{"formula": "Cs2KZrOBr5", "sg": "No. 107", "xc": "G0W0+BSE", "binding energy E_b of the lowest-energy direct exciton [eV]": 1.557, "refractive index at λ = 589 nm from the Bethe–Salpeter equation": 1.689}
{"formula": "orthorhombic zinc silicon nitride", "sg": "No. 33", "case": "+1% (001) biaxial strain, out-of-plane dimension fixed", "xc": "HISS", "theoretical lowest direct band-gap energy E_dir [eV]": 5.960}
{"formula": "Ca2LaSi6", "sg": "No. 191", "xc": "OFR2", "remark": "doubtful", "N(E) within ~0.2 eV of E_F [states/eV per atom]": 0.549}
{"formula": "ordered Mg0.75Zn0.25O", "sg": "No. 25", "case": "under 4 GPa pressure", "xc": "DFT-PBEsol", "volume per atom [A^3/atom]": 10.8}
{"formula": "CrPd2Ni3P3", "sg": "Amm2", "xc": "hybrid DFT (HSE06)", "volume per atom [A^3/atom]": 12.1}
{"formula": "CsCa4P2As", "sg": "No. 123", "xc": "DFT (r2SCAN)", "remark": "without LO-TO splitting", "highest optical phonon frequency at Γ [1/cm]": 284}
{"formula": "CdHfN2", "sg": "No. 166", "xc": "DFT (r2SCAN)", "lattice parameter a [Å]": 3.286, "cell parameter along the c axis [Å]": 16.27, "density ρ [g/cc]": 10.45, "mean NN distance [Å]": 2.276, "minimum first-shell distance around Cd [Å]": 2.461, "longest Cd bond length in the first coordination shell [Å]": 2.461}
{"formula": "hexagonal Ni3Sn", "case": "+1.6% (10-10) biaxial strain, out-of-plane dimension fixed", "xc": "SevenNet-l3i5 (machine-learned potential)", "energy relative to the unstrained structure [meV atom⁻¹]": 6.870, "⟨σ_∥⟩ (tension positive) [GPa]": 5.095}